formula; symmetry; system; method; remark; enthalpy of formation [eV per atom]
PbSrHf2O6; I-42m; -; PBE; -; -2.91
Ge2SbInTe5; P3m1; P3m1 order with 30% unlike pairs; PET-OMat-S (machine-learned potential); doubtful: it includes the strain energy of another functional's geometry; -0.15
SrBi2TiO6; R32; -; PBEsol; -; -1.91
Sn2TiTaO6; Pmm2; -; LDA; -; -2.59